At the LDA level, Be-substituted rocksalt MgO (8 Be_Mg per 16-f.u. cell) (single quasirandom atomic arrangement, relaxed to σij = 0) (remark: not checked against measurements; the rock-salt cell is probably only metastable) shows an energy with respect to 0.5 rock-salt MgO + 0.5 wurtzite BeO of 489.4 meV per formula unit.